Computed values

SiBrI2* dissociation into SiBrI* and I* on the Si-terminated C49-TiSi2(021) surface (a < c < b); rev-vdW-DF2 (remark: not checked against measurements; the surface itself rearranges; an adsorbate has partly split); reaction energy (each species adsorbed separately): -0.56 eV
splitting of an adsorbed CF species into atomic C and atomic F, both adsorbed on Rh(211); RPBE//rev-vdW-DF2; activation barrier from the adsorbed reactant: 0.92 eV
WS2 monolayer on a polar single-layer CuInP2S6 substrate, 2×2 on 1×1 cells, the polar layer strained to fit, as the polar layer's dipole switches from away from WS2 to toward it; optB86b-vdW (remark: not checked against measurements); change in energy: -1.50 meV/Å²; change in the electrostatic potential step (vacuum above minus below): 0.830 V; change in the valence band offset (WS2's edge minus the polar layer's): -0.376 eV; change in the conduction band offset (WS2's edge minus the polar layer's): -0.451 eV; change in the mean electrostatic potential at WS2's atoms relative to the polar layer's: 0.401 V
substitutional S at a lattice site 0.7 Å below the stepped Mo(321) surface; RPBE on rescaled rev-vdW-DF2 geometries (remark: the same calculation in rev-vdW-DF2 missed its lab check on pure metals); substitution energy (S taken from gaseous H2S minus H2, Mo returned to solid Mo): -0.94 eV; segregation energy (from the like site 4.0 Å deep, negative if this site is favored): -2.78 eV
single Mg adatom on bare α-quartz SiO2(0001), closed by siloxane bridges; r²SCAN+rVV10 (remark: this method missed its lab check on metal adatoms); adsorption energy from the free atom (negative if bound): -0.105 eV
CF adsorbed on Ru(0001), with a quarter layer of O in hcp hollows (2×2), coverage 0.99 per nm², reacted: split into CO (with O from the surface, on Ru) and F (on Ru), 1 C-F bond opened; r²SCAN+rVV10 (remark: not checked against measurements; other products may be lower); reactive adsorption energy from the gas (negative if exothermic): -5.63 eV
borophosphosilicate glass (BPSG) with 3 B and 2 P atoms per 14 Si atoms (Si28B6P4O75 cell), reaction Si-O + NH3 → Si-NH2 + H-O of one molecule with one Si-O bond, at one 1.65 Å bond picked for a low product, with the attacked Si bonded to 4 O, and the leaving O to 1 P and 1 Si at an angle of 137° to the bond; r²SCAN+rVV10 (remark: this method missed its lab check on reaction energies; the glass is a bond-switching model); reaction energy (from the free gas and the empty glass, negative if favourable): -0.25 eV
Au–Bi pair (neutral atoms, isolated), lowest electronic state found, head-on collision, by centre-of-mass energy; scalar-relativistic MP2 (remark: not checked against measurements); distance of closest approach (at 300 eV): 1.072 Å
polar orthorhombic (Pca21) Hf0.5Zr0.5O2 with In on 12.5% of the cation sites and compensating vacancies on 3.12% of the O sites, stress-free, one quasi-random Hf14Zr14In4O62 cell, uniform polarization reversal with oxygen crossing the cation planes, through Pbcm; r²SCAN+rVV10; volume per cation site (at the transition state): 33.35 Å³; calculated band gap (at the transition state): 3.19 eV
the gas-phase dissociative ionization e⁻ + CHF=CF → C2F2 + H⁺ + 2 e⁻, parent molecule: 1,2-difluorovinyl radical; r²SCAN-D4//ωB97X-D3(BJ) (remark: not checked against measurements); thermochemical threshold energy at 0 K: 16.61 eV
Mo2BC (Cmcm), r2SCAN structure, axes c < a < b; HSE06 (remark: the lattice has imaginary phonons at 295 K in one or more functionals); ballistic conductance per area (across the (111) plane): 0.745 ×10¹⁵ S/m²
reaction Hacac* → acac* + H* on Co/Si-terminated CoSi(100), Hacac: acetylacetone (enol), acac: acetylacetonate; rev-vdW-DF2; O-H distance in the transition state (breaking bond): 1.39 Å; magnitude of the transition state's imaginary frequency (rigid slab): 963 cm-1; net Bader charge on the adsorbate in the transition state: -0.94 e; zero-point correction to the forward barrier: -0.19 eV
amorphous Ga-Zn-O with Ga:Zn = 1:1, Zn atom (bonded to 3 O and 1 H; to 4 O without the defect; 1.70 Å from the defect) at an O vacancy holding one H (charge -1; as H on metal; the missing O was bonded to 2 Ga and 2 Zn; nearest metals Zn at 1.9 Å, Ga at 2.1 Å, Ga at 2.1 Å, Zn at 2.2 Å and Zn at 3.2 Å); HSE06 on r²SCAN geometries (remark: such values missed their lab check; a learned potential made the glass; metals trap two of the electrons, and in HSE06 such forms are almost never as stable as charge +1; the sign means little, as η is near 1); quadrupole coupling C_Q of ⁶⁷Zn: 13.8 MHz
AlSb (aluminium antimonide), point defect Ti_{i}; HSE06 (remark: a lower state may be missing; spin-orbit coupling matters here, and is left out; less sure for a partly filled d or f shell; this method missed its lab check); transition level above valence band (+1/0): 1.65 eV; transition level below conduction band (+1/0): 0.10 eV
gaseous MgCp2, name: bis(cyclopentadienyl)magnesium; binary-encounter-Bethe (BEB) theory on Hartree-Fock orbitals with an ωB97M-V threshold (remark: not checked against measurements); electron-impact ionization rate coefficient (Maxwellian electrons, kT = 2 eV): 1.3e-15 m³/s; electron-impact ionization rate coefficient (Maxwellian electrons, kT = 3 eV): 7.9e-15 m³/s; electron-impact ionization rate coefficient (Maxwellian electrons, kT = 5 eV): 4.1e-14 m³/s; electron-impact ionization rate coefficient (Maxwellian electrons, kT = 10 eV): 1.8e-13 m³/s
a-InGaZnO4 (low density, 4.75 g/cc), Zn atom (bonded to 4 O; 3.67 Å from the defect) at an O vacancy (charge +2; the missing O was bonded to 1 In and 1 Ga; nearest metals In at 2.4 Å, Ga at 2.5 Å, In at 3.0 Å, Ga at 3.3 Å and Zn at 3.3 Å); LAK on r²SCAN geometries (remark: such values missed their lab check; a learned potential made the glass; includes a lasting rearrangement of the glass); quadrupole coupling C_Q of ⁶⁷Zn: 19.3 MHz
Re at the coincidence interface of Mo(110) with β-Si3N4(0001), substituting on the most open Mo site, one solute atom per 1.05 nm², matched at 15:2 surface cells, rotated by 19.5°, Si3N4 strained by 3.6% and 1.5%; r²SCAN (remark: not checked against measurements; an idealized interface, with no sites tried inside the Si3N4); segregation energy from a substitutional site in bulk Mo (negative if bound): 0.33 eV
the reaction NH2* + O* → NH* + OH* on Al-terminated Al3Ta(110); rev-vdW-DF2 (remark: not checked against measurements); reaction energy (each species adsorbed separately): 0.39 eV
W native oxide, modeled as a-WO3 with 4.1 OH/nm², reaction O-H* + Ru(tmm)(CO)3 → O-Ru(CO)3(tmm·H)* (Ru(tmm)(CO)3 = tricarbonyl(trimethylenemethane)ruthenium) at a full inhibitor layer of (dimethylamino)trimethylsilane (bound by SiMe3(NMe2) + H* → SiC3H9* + C2H7N; 2.7 per nm²), 1.46 nm² cell; ωB97M-V//r²SCAN+rVV10 (remark: not checked against measurements; one patch of a glass that a learned potential made); reaction energy (from the separated reactants to the adsorbed products): 1.98 eV
gaseous ReOBr⁺, quartet, cation of: bromooxorhenium; PBE0-D3(BJ)//ωB97X-D3(BJ) (remark: the doublet is spin-contaminated, so the true gap may differ much); electronic energy of the doublet relative to the quartet: 0.42 eV
Si (elemental silicon) (Fd-3m), Pt substituting for Si at an undissociated 60° dislocation, Burgers vector 1/2⟨110⟩, line along ⟨110⟩, glide plane (111), core structure: glide set, with a 5/7 ring and its core atoms paired along the line, one defect per 15.4 Å of line; r²SCAN; distance from Pt to its nearest atom (in the bulk, charge 0): 2.33 Å; Löwdin charge of Pt (in the bulk, charge 0): 0.39 e; relaxation volume (in the bulk, charge 0): -2.2 Å³
SiH4 on the bare aluminum (111) surface, coverage 0.91 per nm², intact; r²SCAN+rVV10; work function change on adsorption: -0.08 eV
bare (110) face of tungsten, reaction SiMe2(nOct)(NMe2) → C12H28NSi* + H* (by C-H scission; SiMe2(nOct)(NMe2) = (dimethylamino)dimethyl(octyl)silane), 1.48 nm² cell, gas at 10 Pa; transition-state theory on r²SCAN+rVV10 (remark: this method missed its lab check on sticking probabilities; crowded by its periodic images); Arrhenius activation energy of the reaction from the adsorbed state (250 °C): 0.19 eV; log10 of the prefactor of the reaction from the adsorbed state in s⁻¹ (250 °C): 12.2; log10 of the rate constant of the reaction from the adsorbed state in s⁻¹ (250 °C): 10.4; log10 of the reverse rate constant in s⁻¹ (250 °C): 2.3; log10 of the reaction probability per collision (250 °C): 0.0
the aqueous conversion of [Sn(C2H3N3)(OH)(H2O)2]⁺ (distorted seesaw, singlet, ligand bound by 1 ring N, protonated at ring N) to [Sn(C2H3N3)(OH)(H2O)3]⁺ (square pyramidal, singlet, ligand bound by 1 ring N, protonated at ring N), balanced by liquid water; ligand, in any protonation state: 1,2,4-triazole; PBE0-D3(BJ)/SMD//B3LYP-D4 with no outer waters (remark: not checked against measurements); standard Gibbs energy change at 25 °C: 12.5 kJ/mol
reaction TiBr* → Ti* + Br* on Si-terminated TiSi(210) (axes b < c < a); RPBE//rev-vdW-DF2; activation barrier from the adsorbed reactant: 1.17 eV
loss of one O atom from adsorbed CO2 to the Ir(211) surface, leaving CO* and O*; r²SCAN+rVV10//rev-vdW-DF2 (remark: the same calculation in rev-vdW-DF2 missed its lab check); activation barrier from the adsorbed reactant: 0.41 eV; energy of the transition state relative to the gas-phase reactant: -0.38 eV
bixbyite diindium trioxide (Ia-3), point defect Be_{In}, C2-symmetric In site, charge -1, Be relaxed off the site, no free-carrier scattering, 1e20 defects/cm³; PBEsol (partly with r²SCAN force constants) + T-matrix and Boltzmann transport (remark: the same calculation in r2SCAN missed its lab check on dopants that give free carriers; the defect's scattering is probably a little low); lattice thermal conductivity at 300 K (free paths limited by boundaries to 20 nm): 3.18 W/(m K); lattice thermal conductivity at 300 K (free paths limited by boundaries to 100 nm): 5.10 W/(m K); lattice thermal conductivity at 300 K (free paths limited by boundaries to 1000 nm): 8.43 W/(m K)
electron-impact ion-pair formation from gas-phase BOF giving BO⁺ and F⁻; B2GP-PLYP-D3(BJ)//ωB97X-D3(BJ) (remark: not checked against measurements); thermochemical threshold energy at 0 K: 16.56 eV
Σ5 (310)[001] symmetric tilt coincidence-site-lattice boundary in CsCl-type NiAl with Mg occupying the Al site, one solute atom per 0.78 nm²; RPBE (remark: not checked against measurements); segregation energy from a substitutional site in bulk NiAl (negative if bound) (most stable site): -0.37 eV
rock-salt tin monoarsenide (Fm-3m); LAK (remark: not checked against measurements); ballistic conductance per area (across the (001) plane): 0.678 ×10¹⁵ S/m²; ballistic conductance per area (across the (110) plane): 0.781 ×10¹⁵ S/m²; ballistic conductance per area (across the (111) plane): 0.828 ×10¹⁵ S/m²; ballistic conductance per area (mean over all planes): 0.769 ×10¹⁵ S/m²
hydroxylated m-HfO2(-111) (2.3 terminal and 2.3 bridging OH nm⁻²) after exchange of 1.5 OH nm⁻² for Br, 1.31 nm² cell; r²SCAN+rVV10; shift of the vacuum level from the unmodified surface (against the potential deep in the slab): 0.22 eV
TaN (tantalum(III) nitride) (P-6m2), substrate-free layer, 1.01 nm thick, parallel to the (0001) plane, 7 atomic layers, both faces Ta-terminated; r²SCAN (remark: this method missed its lab check on elements' work functions; magnetic here, unlike the bulk, perhaps spuriously); work function: 5.12 eV